| Compound | Space group | Case | Method | Remark | Defect formation energy [eV] |
|---|---|---|---|---|---|
| trigonal MgCdZn<sub>4</sub>S<sub>6</sub> | #156 | neutral Mg-on-Zn antisite defect (Mg<sub>Zn</sub>) (site 3 of 4), pure-element reservoirs, 36-atom supercell | PBEsol | - | -1.18 |
| tetragonal Nb<sub>2</sub>MoCu | #123 | neutral Cu-on-Nb antisite defect (Cu<sub>Nb</sub>), pure-element reservoirs, 32-atom supercell | PET-MAD-S 1.6 (machine-learned potential) | - | 1.05 |
| trigonal Mo<sub>2</sub>Se<sub>3</sub>Te | #156 | neutral Mo-on-Se antisite defect (Mo<sub>Se</sub>) (site 2 of 3), pure-element reservoirs, 24-atom supercell | LDA | doubtful: it includes the strain energy of another functional's geometry | 4.99 |
| CaCu6O8 | Fm-3m | neutral Cu vacancy, 30-atom cell, from the pure elements | HSE06 | doubtful: it includes the strain energy of another functional's geometry | 2.27 |
| monoclinic Al<sub>5</sub>As<sub>3</sub>Se<sub>3</sub> | #6 | neutral interstitial H atom (H<sub>i</sub>), pure-element reservoirs, 33-atom supercell | PBEsol | - | 0.96 |
| BaCu2Sb2 | P4/nmm | neutral Sb vacancy (4-fold site), 30-atom cell, from the pure elements | r2SCAN | - | 0.81 |
| trigonal Mo<sub>2</sub>Zn<sub>9</sub>Al<sub>3</sub> | #164 | neutral vacant Zn site (Va<sub>Zn</sub>) (next to 2 Mo and 8 Zn), pure-element reservoirs, 42-atom supercell | HSE06 | doubtful: it includes the strain energy of another functional's geometry | 0.88 |
| NbPt3 | I4/mmm | neutral Pt vacancy (site 1 of 2), 36-atom cell, Pt-rich | PBEsol | - | 1.65 |